PET-OMat-S (machine-learned potential) gives AlB2-type TaB2 (P6/mmm) (+0.75% biaxial strain in the (0001) plane) a lowest zone-center optical phonon frequency (negative if imaginary) of 392.8 cm^-1.

SevenNet-0 (machine-learned potential) gives Al2AsP (R3m, No. 160) a lowest zone-center optical phonon frequency (negative if imaginary) of 68.69 cm^-1.

GGA-PBEsol gives CdZn2S2Se (I-4m2) (-1% uniaxial strain along [100]) a lowest zone-center optical phonon frequency (negative if imaginary) of 58.82 cm^-1.

PET-MAD-S 1.6 (machine-learned potential) predicts that MoSe12W3 (P4, No. 75) has a lowest zone-center optical phonon frequency (negative if imaginary) of -43.82 cm^-1.

GGA-PBE predicts that KLiO6Ta2 (R32, No. 155) has a lowest zone-center optical phonon frequency (negative if imaginary) of -165.2 cm^-1.

GGA-PBEsol gives Al5P4As (I-4) (-2% biaxial strain in the (001) plane) a lowest zone-center optical phonon frequency (negative if imaginary) of 132.8 cm^-1, a mean clamped-ion dielectric constant of 8.561 and a directionally averaged long-wavelength refractive index of 2.926.

GGA-PBEsol gives SiO2 (silica) (Ama2, No. 40) (biaxial ε_∥ = -1%, (100) plane) a lowest zone-center optical phonon frequency (negative if imaginary) of 21.63 cm^-1, a mean clamped-ion dielectric constant of 2.226 and a directionally averaged long-wavelength refractive index of 1.492. Measurements on unstrained SiO2 (quartz, P3121) find a refractive index of 1.544 (at 589 nm, birefringent). Measurements on unstrained SiO2 (α-quartz, P3121) find an electronic permittivity of 2.4.

GGA-PBE predicts that paraelectric lithium niobate (R-3c, No. 167) has a lowest zone-center optical phonon frequency (negative if imaginary) of -212.7 cm^-1.

GGA-PBEsol predicts that Al9Ta2Ti (Fmmm, No. 69) (biaxial ε_∥ = +1%, (001) plane) has a lowest zone-center optical phonon frequency (negative if imaginary) of 97.60 cm^-1.

EAM (force field) gives Ti2MoAl (Fm-3m) a lowest zone-center optical phonon frequency (negative if imaginary) of 193.7 cm^-1.

GGA-PBEsol predicts that LiSbS2 (P-3m1) has a lowest zone-center optical phonon frequency (negative if imaginary) of 73.02 cm^-1.

CHGNet 0.3.0 (machine-learned potential) gives GaIn3N4 (Pm, No. 6) a lowest zone-center optical phonon frequency (negative if imaginary) of 71.91 cm^-1.